{"formula": "NdMnSi", "sg": "P4/nmm", "xc": "r²SCAN", "volume [Å³/atom]": 21.0}
{"formula": "NiAlTeO6", "sg": "P42nm", "xc": "r²SCAN+U", "volume [Å³/atom]": 9.9}